We ran r2SCAN+rVV10 on the etch step (*CH2)SiF(CH3)2 + HF(g) + H2O(g) → *CH3 + H2O(g) + SiF2(CH3)2(g) (HF breaking the last Si-C back bond, with H2O as the proton's relay) on α-cristobalite SiO2(101) at a single-silanol coverage of 4.9 groups/nm² (supercell cross-section 1.63 nm²) and found that its highest occupied eigenvalue of the reacted slab, referenced to the vacuum level, with no gas-phase products present is -7.96 eV, its slab LUMO energy vs. vacuum after reaction, with any gas-phase product removed is -1.38 eV and its outward dipole difference per cell, μ_final − μ_initial, between the surfaces after and before the step, with any gaseous product desorbed is -0.18 e Å.

When the etch step (*N)2SiF2 + HF(g) + HF(g) → (*N)SiF3 + *NH + HF(g) (HF breaking the Si-N back bond, with a second HF as the proton's relay; once the site has reacted with 1 HF) on a-Si3N4 surface model with 4.3 NH2 sites and 4.3 NH sites per nm² (Si center, neighbors before reaction F (1.59 Å), F (1.60 Å), N (1.71 Å) and N (1.73 Å), scission of the 1.71 Å bond, 1.16 nm² cell) is calculated with r2SCAN+rVV10 (remark: one patch of a glass that a learned potential made; one site of one small amorphous model; the surface is metastable, as it has a lower form), the vacuum-referenced highest occupied eigenvalue of the slab prior to the step is -5.00 eV and the E_LUMO (slab, before reaction, vs. vacuum) is -1.09 eV.

We ran r2SCAN+rVV10 on the etch step F2(g) → F (on a further Si and a further Si) + F (on the site's neighbour Si), with the surface's Si-Si parted (the first reaction of F2 near the Si-Si dimer bond of (*Si)2(*SiH)SiH; biaxially strained by -2%) on silicon (100) surface in the 2×1 reconstruction with one hydrogen atom at each end of every dimer (supercell cross-section 1.14 nm²) (remark: its k-points omit Γ, so the gap may be too wide) and found that its vacuum-referenced highest occupied eigenvalue of the slab prior to the step is -5.05 eV and its E_LUMO (slab, before reaction, vs. vacuum) is -3.39 eV.

We ran r2SCAN+rVV10 on the reaction SiH4 → SiH3* + H* (dissociative adsorption) on bare α-Al2O3(0001) (1.37 nm² cell) and found that its position of the slab's highest filled level on the vacuum scale prior to the reaction step is -6.70 eV and its pre-reaction slab LUMO (vs. vacuum) is -1.34 eV.

When the reaction C3H7* → H* + C3H6(g) (β-hydride elimination; the group's β H atom goes to a surface Ge atom that is two bonds from its site) at the two atoms of one dimer (Ge-C3H7 and Ge-H) on Si(001)-2×1 surface terminated by a top layer of Ge, otherwise free of adsorbates (slab area 2.36 nm² per cell) is calculated with r2SCAN+rVV10 (remark: its k-points omit Γ, so the gap may be too wide), the position of the slab's highest filled level on the vacuum scale prior to the reaction step is -5.21 eV and the pre-reaction slab LUMO (vs. vacuum) is -4.31 eV.

When the etch step (*C)3Si• + F2(g) → (*C)3SiF + F(g) (the dangling bond taking F from F2) on 4H-SiC(0001), with one H on each top Si atom (0.98 nm² cell) is calculated with r2SCAN+rVV10 (remark: on the hexagonally stacked one of this polytype's two terraces), the vacuum-referenced highest occupied eigenvalue of the slab prior to the step is -5.37 eV and the E_LUMO (slab, before reaction, vs. vacuum) is -3.63 eV.